PBEsol ΔSCF on r²SCAN+rVV10 geometries predicts that a Br atom (bonded to Hf; one of 4 alike) of intact adsorbed HfBr4 on amorphous SiO2 with 4.1 Si-CH3 per nm² (coverage 0.69 per nm²) (remark: not checked against measurements; one small patch, and a learned potential made the glass) has a Br 3d5/2 binding energy minus that of Br bonded to Hf in gaseous HfBr₄ of -2.74 eV.
RPBE ΔSCF on r²SCAN+rVV10 geometries gives a Br atom (bonded to H, and to Ir of the surface; donating an H bond to O) of intact adsorbed HBr on (2×2)-O_fcc/Ir(111) at θ_O = 0.25 (adsorbed at an areal density of 0.98/nm²) (remark: not checked against measurements; at best metastable, as a reacted form is lower) a Br 3d5/2 binding energy shift relative to Br bonded to H in gas-phase HBr (work function of the adsorbate-free surface added) of -1.60 eV.
PBEsol ΔSCF on r²SCAN+rVV10 geometries gives a Br atom (bonded to Hf; accepting 2 H bonds from N; one of 4 alike) of intact adsorbed HfBr4 on β-Si₃N₄(0001) slab terminated by 6.0 NH₂ and 6.0 NH per square nanometer of surface (adsorbed at an areal density of 0.67/nm²) (remark: not checked against measurements) a Br 3d5/2 binding energy minus that of Br bonded to Hf in gaseous HfBr₄ of -3.06 eV.
r²SCAN ΔSCF on r²SCAN+rVV10 geometries gives a Br atom (bonded to Hf; one of 4 alike) of intact adsorbed HfBr4 on OH- and H-passivated Si(100)-2×1 (one of each per dimer, OH lining one side of the row and H the other) (adsorbed at an areal density of 0.85/nm²) (remark: not checked against measurements) a Br 3d5/2 binding energy minus that of Br bonded to Hf in gaseous HfBr₄ of -2.13 eV, a ΔBE_initial(Br 3d5/2) vs. Br bonded to Hf in HfBr₄(g) of -1.01 eV and a final-state component ΔE_final of the Br 3d5/2 shift from Br bonded to Hf in HfBr₄ gas of -1.12 eV.
HSE06 ΔSCF on r²SCAN+rVV10 geometries predicts that a Br atom (bonded to Zr of the surface) of reacted HBr (split into Br (on Zr) and H (on O)) on pristine monoclinic ZrO₂(1̄11) (adsorbed at an areal density of 0.75/nm²) (remark: not checked against measurements; other products may be lower) has a Br 3d5/2 binding energy minus that of Br bonded to H in gaseous HBr of -3.78 eV.
r²SCAN ΔSCF on r²SCAN+rVV10 geometries predicts that a Br atom (bonded to Hf of the surface; accepting 2 H bonds from O) of reacted HBr (split into Br (on Hf) and H (on O)) on hydroxylated monoclinic HfO2(-111), with 2.3 terminal OH and 2.3 bridging OH per nm² (coverage 0.76 per nm²) (remark: not checked against measurements; other products may be lower) has a Br 3d5/2 binding energy minus that of Br bonded to H in gaseous HBr of -3.61 eV, a ΔBE_initial(Br 3d5/2) vs. Br bonded to H in HBr(g) of -1.32 eV and a final-state component ΔE_final of the Br 3d5/2 shift from Br bonded to H in HBr gas of -2.29 eV.
r²SCAN ΔSCF on r²SCAN+rVV10 geometries predicts that a Br atom (bonded to Hf) of intact adsorbed HfBr4 on Mo(110)-(2×1)-O (θ = 1/2, 3-fold hollow sites) (adsorbed at an areal density of 0.89/nm²) (remark: not checked against measurements; partly dissociated, with a bond stretched by over 18%) has a Br 3d5/2 binding energy shift relative to Br bonded to Hf in gas-phase HfBr₄ (work function of the adsorbate-free surface added) of -2.09 eV, a Br 3d5/2 XPS shift due to initial-state effects, relative to Hf-bound Br in HfBr₄ vapor, after adding the work function of the surface without adsorbate of -0.42 eV and a final-state term of ΔBE(Br 3d5/2) vs. Br bonded to Hf in gas-phase HfBr₄, after adding the work function Φ of the adsorbate-free surface of -1.67 eV.
PBEsol ΔSCF on r²SCAN+rVV10 geometries gives a Br atom (bonded to Al, and to 3 Cu of the surface) of intact adsorbed AlBr3 on uncovered (111) face of copper (adsorbed at an areal density of 1.14/nm²) (remark: not checked against measurements) a Br 3d5/2 binding energy shift relative to Br bonded to Al in gas-phase AlBr₃ (work function of the adsorbate-free surface added) of -2.48 eV.